Within r2SCAN+rVV10, Pnma YAlO3(100) on Fd-3m C(100) is found to have a work of separation W_sep of 2.17 J/m², a minimum distance across the interface d_min of 1.42 Å and an interfacial dipole energy of -1.29 eV.
P63mc GaN(10-10) on P2/c ScTaO4(010) was studied in r2SCAN+rVV10, where its work of separation W_sep equals 1.92 J/m², its minimum distance across the interface d_min equals 1.96 Å and its interfacial dipole energy equals 0.609 eV.
Within r2SCAN+rVV10, P-6m2 WN(0001) on R-3c InF3(01-12) (remark: this method failed a lab check: work of separation) is found to have a work of separation W_sep of 2.39 J/m².
a NdCd(110)/Sb₂Te₃(0001) junction was studied in r2SCAN+rVV10 (remark: this method failed a lab check: work of separation), where its work of separation W_sep equals 1.51 J/m².
Within r2SCAN+rVV10, a Sr₂TiO₄(001)/SnO(001) junction is found to have a work of separation W_sep of 0.359 J/m², a minimum distance across the interface d_min of 3.64 Å and an interfacial dipole energy of -0.206 eV.
a hexagonal NbN(101̄0)/NbRuSb(110) junction was studied in r2SCAN+rVV10 (remark: this method failed a lab check: work of separation), where its work of separation W_sep equals 2.54 J/m².
a PrMg₂(100)/SrSe(100) junction was studied in r2SCAN+rVV10 (remark: this method failed a lab check: work of separation), where its work of separation W_sep equals 0.882 J/m².
a Ni(100)/PaN(100) junction was studied in r2SCAN+rVV10, where its work of separation W_sep equals 3.78 J/m², its minimum distance across the interface d_min equals 2.69 Å and its V_CPD equals 2.33 eV.
a cubic ZnS(111)B/ε-GaSe(0001) junction, lattice match 2 was studied in r2SCAN+rVV10, where its work of separation W_sep equals 0.470 J/m², its minimum distance across the interface d_min equals 2.47 Å and its interfacial dipole energy equals 0.717 eV.
Ia-3 Lu2O3(110) on P2/c ScTaO4(110) was studied in r2SCAN+rVV10, where its work of separation W_sep equals 2.90 J/m², its minimum distance across the interface d_min equals 1.98 Å and its interfacial dipole energy equals -1.57 eV.
P63/mmc Co(10-10) on Fm-3m SrO(100) was studied in r2SCAN+rVV10 (remark: this method failed a lab check: work of separation), where its work of separation W_sep equals 1.09 J/m².
Within r2SCAN+rVV10, Fm-3m SrCl2(110) on C2/c LaNbO4(110) is found to have a work of separation W_sep of 0.748 J/m², a minimum distance across the interface d_min of 2.35 Å and an interfacial dipole energy of 0.786 eV.
Within r2SCAN+rVV10, a NaCl(100)/perovskite CaSnO₃(010) junction is found to have a work of separation W_sep of 1.16 J/m², a minimum distance across the interface d_min of 2.30 Å and an interfacial dipole energy of -0.611 eV.
Within r2SCAN+rVV10, a Pd₃S(001)/ZnSiN₂(010) junction (remark: this method failed a lab check: work of separation) is found to have a work of separation W_sep of 1.57 J/m².
Within r2SCAN+rVV10, an Al(100)/InGaAs₂(112) [zincblende (110)] junction (remark: this method failed a lab check: work of separation) is found to have a work of separation W_sep of 1.02 J/m².
Within r2SCAN+rVV10, a CuBr(110)/CuAlSe₂(110) junction is found to have a work of separation W_sep of 0.717 J/m², a minimum distance across the interface d_min of 2.30 Å and an interfacial dipole energy of -0.145 eV.